First-principles data

Crystal, Symmetry, Method, Imaginary part of the dielectric constant due to interband transitions at 3 eV, Imaginary part of the dielectric constant due to interband transitions at 5 eV
BaAu4Bi4, P42/nmc, r2SCAN+rVV10, 15, 5.1
Y2Ir2Si2C, C2/m, DFT-r2SCAN, 13, 9.2